{"compound": "α-cristobalite SiO2(101) with 4.9 single silanols per nm²", "system": "band of the antisymmetric C-H stretch of CH2 bonded to C and N (one mode per cell) at the reacting site after the step O-H* + SiMe3(NEt2) → O-SiMe2(NEt2)* + CH4, 1.6 nm² cell", "method": "DFT-PBEsol", "remark": "the product may have lower forms", "mean bond length ⟨r⟩ of the stretching bonds [Å]": 1.105}
{"compound": "(2×1)-reconstructed Si(100) surface with each dimer atom capped by a single H", "system": "band of the symmetric Ir-O stretch of O bonded to C and Ir (mixed with the C-C stretch of CH3 bonded to C; one mode per cell) at the reacting site after the step Si-H* + Ir(acac)3 → Si-Ir(acac)2* + Hacac, 1.2 nm² surface cell", "method": "r²SCAN+rVV10", "remark": "the product may have lower forms", "mean bond length ⟨r⟩ of the stretching bonds [Å]": 2.006, "interatomic force constant along the bond axis, from the Cartesian Hessian [eV/Å²]": 11.3, "relative contribution of the named vibration to the band [%]": 36}
{"compound": "amorphous InGaZnO4 with a surface OH density of 6.9 nm⁻²", "system": "band of the Ga-F stretch of F bonded to Ga and W (mixed with the Zn-O stretch of OH bonded to two Zn; one mode per cell) at the reacting site before the step O-H* + O-WF5* → (O)2WF4* + HF (earlier: WF6 binds at O-H and loses F as HF), 1.2 nm² surface cell", "method": "DFT-PBEsol", "remark": "one small patch, and a learned potential made the glass", "mean bond length ⟨r⟩ of the stretching bonds [Å]": 1.967}
{"compound": "β-phase Si3N4 (0001) surface with areal densities of 6.0 NH2/nm² and 6.0 NH/nm²", "system": "band of the antisymmetric Si-N stretch of NH bonded to two Si (mixed with the bend of CH bonded to two C and Ru; one mode per cell) at the reacting site after the step Ru(chd)(CO)3 → Ru(chd)(CO)2* + CO (chd = 1,3-cyclohexadiene), 1.5 nm² surface cell", "method": "r²SCAN+rVV10", "remark": "the product may have lower forms", "mean bond length ⟨r⟩ of the stretching bonds [Å]": 1.710, "interatomic force constant along the bond axis, from the Cartesian Hessian [eV/Å²]": 20.4, "relative contribution of the named vibration to the band [%]": 37}
{"compound": "hydroxylated α-Al2O3(0001) surface with 15.3 bridging OH groups per nm²", "system": "band of the C-H stretch of CH2 bonded to two C (the lower in wavenumber of 2 such; one mode per cell) at the reacting site after the step Ru(chd)(CO)3 → Ru(chd)(CO)2* + CO (chd = 1,3-cyclohexadiene), 1.4 nm² surface cell", "method": "rev-vdW-DF2", "remark": "the product may have lower forms", "mean bond length ⟨r⟩ of the stretching bonds [Å]": 1.107}
{"compound": "clean Ru(0001)", "system": "band of the antisymmetric Si-Cl stretch of Cl bonded to Ru and Si (one mode per cell) at the reacting site after the step SiCl4 → SiCl3* + Cl*, 1.0 nm² surface cell", "method": "DFT-PBEsol", "remark": "the product may have lower forms", "mean bond length ⟨r⟩ of the stretching bonds [Å]": 2.187}
{"compound": "clean Mo(110)", "system": "band of the symmetric C-H stretch of CH3 bonded to Si (one mode per cell) at the reacting site after the step SiMe3(NMe2) → SiMe3* + NMe2*, 1.1 nm² surface cell", "method": "DFT-PBEsol", "remark": "the product may have lower forms", "mean bond length ⟨r⟩ of the stretching bonds [Å]": 1.105}
{"compound": "amorphous HfO2 with a surface OH density of 6.7 nm⁻²", "system": "band of the O-H stretch of OH bonded to two Hf (one mode per cell) at the reacting site before the step O-H* + HfCl4 → O-HfCl3* + HCl, 1.2 nm² surface cell", "method": "r²SCAN+rVV10", "remark": "one small patch, and a learned potential made the glass", "mean bond length ⟨r⟩ of the stretching bonds [Å]": 0.961, "interatomic force constant along the bond axis, from the Cartesian Hessian [eV/Å²]": 49.7}